Computed values

[HSE06 on r2SCAN geometries] a-InGaZnO4 at a low density of 5.24 g/cm³, O atom (bonded to 3 In; 3.32 Å from the defect) at an O vacancy (charge 0; the missing O was bonded to 1 In and 2 Zn; nearest metals Zn at 1.6 Å, In at 1.8 Å, Zn at 2.1 Å, Zn at 3.8 Å and In at 4.0 Å) (remark: such values missed their lab check; a learned potential made the glass): oxygen-17 quadrupolar coupling C_Q = 4.71 MHz
[r2SCAN] a-In–Ga–Zn–O with cation ratio In:Ga:Zn = 3:1:2, O atom (bonded to 1 In and 2 Ga; to 1 In and 3 Ga without the defect; 2.33 Å from the defect) at an O vacancy holding one H (charge -1; as H on metal; the missing O was bonded to 2 In and 1 Ga; nearest metals In at 2.0 Å, In at 2.3 Å, Ga at 2.4 Å, Ga at 3.0 Å and Zn at 3.5 Å) (remark: such values missed their lab check; a learned potential made the glass; metals trap two of the electrons, and in HSE06 such forms are almost never as stable as charge +1): oxygen-17 quadrupolar coupling C_Q = 2.72 MHz, EFG asymmetry parameter η = 0.74